Calculated properties

At the revPBE level, a neutral H interstitial in Cr2InAgO8 (space group I-4) (24-atom supercell) (remark: doubtful: the moment doesn't fit the electron count, so bands are partly filled on this k-mesh) shows a net spin moment of the cell of 0.823 μB and a largest spin moment on one atom of 0.534 μB.

According to DFT (PBEsol), a neutral Ge self-interstitial in PtTiGe (space group I-4m2) (+0.8% biaxial strain in the (001) plane of the ordered structure, 24-atom supercell) (remark: doubtful) has a net spin moment of the cell of 2 μB and a largest spin moment on one atom of 0.718 μB.